- K₂ZnSi₂O₆ in C222₁, No. 20, N(O) (site 1 of 4), substitution level 1/24: DFT (r2SCAN) a-axis lattice constant 6.280 angstrom, b 9.543 angstrom, c-axis length 10.52 angstrom, average nearest-neighbor distance at the 2-coordinate dopant site 1.752 angstrom, relative change in volume per atom 0.515 %
- AgCuGa4 in P4/mmm, Pb substituting for Ag, 1 in 4: DFT (r2SCAN) a-axis lattice constant 4.111 angstrom, c-axis length 6.494 angstrom, average nearest-neighbor distance at the 8-coordinate dopant site 2.916 angstrom, relative change in volume per atom 4.621 %
- MgCu8In3 in Cm, Cd substituting for In (next to 12 Cu, 1 In and 3 Mg), 1 in 9: DFT (r2SCAN) a-axis lattice constant 8.588 angstrom, b 4.952 angstrom, c-axis length 8.615 angstrom, average nearest-neighbor distance at the 16-coordinate dopant site 2.929 angstrom, relative change in volume per atom -0.072 %
- Hf2PdSi2 in Immm: DFT (r2SCAN) a-axis lattice constant 3.794 angstrom, b 5.371 angstrom, c-axis length 8.086 angstrom
- Ag₂AuIn₂Sb₂ in P1̄, No. 2: DFT (r2SCAN) a-axis lattice constant 4.502 angstrom, b 6.827 angstrom, c-axis length 6.967 angstrom, ρ 8.612 g cm⁻³, mean nearest-neighbour distance 2.771 angstrom, average distance from Au to its 7 nearest neighbors 2.848 angstrom
- rhombohedral Bi₂Se₃ in R3̄m, No. 166, Hf(Bi), substitution level 1/14: r²SCAN+rVV10 a-axis lattice constant 4.165 angstrom, c-axis length 28.82 angstrom, average nearest-neighbor distance at the 6-coordinate dopant site 2.706 angstrom, relative change in volume per atom -0.599 %
- Fe₃CoPtNi₃ in Fmmm, No. 69, Cu(Ni) (site 1 of 3), doped with 8.33% copper: DFT-PBEsol a-axis lattice constant 7.101 angstrom, b 7.171 angstrom, c-axis length 14.37 angstrom, average nearest-neighbor distance at the 12-coordinate dopant site 2.538 angstrom, relative change in volume per atom 0.404 %
- BaAuSb in P63/mmc, Y substituting for Ba, 1 in 8: DFT (r2SCAN) a-axis lattice constant 4.784 angstrom, c-axis length 9.175 angstrom, average nearest-neighbor distance at the 12-coordinate dopant site 3.492 angstrom, relative change in volume per atom -3.251 %